Computed values

adsorbate-free RuO2(110), ordered monolayer of the sulfonic acid C4H10O3S (R-SO3H → RSO3* + H*, R = butyl, H* on a surface anion), Γ = 2.55 molecules nm⁻², 1/cell by BEEF-vdW on rev-vdW-DF2 geometries (remark: this kind of calculation missed its lab check; r2SCAN+rVV10's magnetism here may be an artefact; such changes were mostly too negative; without spin, though the layer may be magnetic) -> change in work function on coating -0.15 eV
reaction Rh(cyclo[CH2CHCHCHCHCH])(EtCp)* → Rh(EtCp)* + cyclo[CH2CHCHCHCHCH]* on Rh(100) by optB88-vdW//rev-vdW-DF2 (remark: this method puts whole depositions too far uphill; an adsorbate's ring lies on the surface, and has nearly left its metal) -> reaction energy (each species adsorbed separately) 0.00 eV
3-atom In nanocluster on a single-layer 1T-HfS2 nanosheet, not reacted with the substrate by GGA-PBEsol (remark: the same calculation in r2SCAN+rVV10 missed its lab check) -> energy of the heaped or upright form less the flat-lying form 0.95 eV
elementary step Al(CH3)F* → Al(CH3)* + F* at the Al/Ru-terminated (110) surface of RuAl by harmonic transition-state theory on rev-vdW-DF2 (remark: this method missed its lab check on barriers) -> log10 of the forward rate constant in s⁻¹ (200 °C) 8.6, log10 of the forward rate constant in s⁻¹ (300 °C) 9.6, log10 of the forward rate constant in s⁻¹ (400 °C) 10.2, log10 of the backward rate constant in s⁻¹ (300 °C, per site at unit coverages) 13.0
reaction TiCpCl3* → TiCpCl2* + Cl* on Si/Ti-terminated Ti5Si3(0001) by harmonic transition-state theory on RPBE//rev-vdW-DF2 (remark: the program warned about an electronic state; the path may rise further; it probably has a faster way to split; only an estimate, as no saddle converged) -> log10 of the forward rate constant in s⁻¹ (200 °C) 12.3, log10 of the forward rate constant in s⁻¹ (300 °C) 12.3, log10 of the forward rate constant in s⁻¹ (400 °C) 12.2, log10 of the reaction probability per collision from the gas (300 °C) 0.0
In-site-doped InAs (F-43m) with 5.6×10²⁰ Zr atoms per cm³ (3.12% of that sublattice), periodic array of neutral dopants, at the undoped r2SCAN+rVV10 lattice, site symmetry 222 by r²SCAN (remark: the same calculation in HSE06 missed its lab check; another form is close in energy, and other methods may prefer it; dopant states pin the Fermi level, so the carrier count is an estimate) -> change from spin-orbit coupling in the optical effective mass (undoped host with as many electrons in rigid bands) 1 %
the reaction SiH2I2* → SiHI2* + H* on Si-terminated NiSi2(111) precovered with 7.8 CO per nm², 1.15 nm² cell by optB88-vdW//rev-vdW-DF2 (remark: the same calculation in rev-vdW-DF2 missed its lab check on clean surfaces' barriers; the layer has a lower arrangement that the search missed; the surface itself rearranges; counts from the reactant's rearranged layer; the top may be too high, as its layer is in a higher form than the reactant's; the layer is metastable; it binds differently on the clean surface) -> energy of the transition state less that on the clean surface, both relative to the gas 0.36 eV
6-cation-layer unsupported (101) slab of polar Pmn2_1 HfO2, (hkl) on the 3.4 × 5.1 × 3.8 Å cell, H2O coverage of 1 per 26 Å² in-plane cell on each side, faces designated by the polarization before relaxation by PBEsol on r2SCAN+rVV10 geometries (remark: not checked against measurements) -> energy of the crystal that it was cut from relative to the bulk monoclinic (P21/c) phase 115.1 meV per cation